{"compound": "the gas-phase reaction Hf(N(CH3)2)4 + cyclo[NHSiH2NHSiH2] → Hf(cyclo[NSiH2NHSiH2])(N(CH3)2)3 + HN(CH3)2", "system": "second reactant: a molecular model of a silazane ring of two Si; surface modeled: silicon nitride", "method": "ωB97X-D3(BJ)", "remark": "a structure keeps a stray imaginary mode", "H-N distance (reacting bond in the second reactant) [Å]": 1.00, "H-N Mayer bond order (reacting bond in the second reactant)": 0.96}
{"compound": "the gas-phase reaction Hf(MeCp)2(CH3)2 + cyclo[NHSiH2NHSiH2] → Hf(cyclo[NSiH2NHSiH2])(MeCp)(CH3)2 + MeCpH", "system": "second reactant: a molecular model of a silazane ring of two Si; surface modeled: silicon nitride; MeCpH: 1-methylcyclopentadiene", "method": "ωB97X-D3(BJ)", "remark": "a structure keeps a stray imaginary mode", "H-N distance (reacting bond in the second reactant) [Å]": 1.00, "H-N Mayer bond order (reacting bond in the second reactant)": 0.96}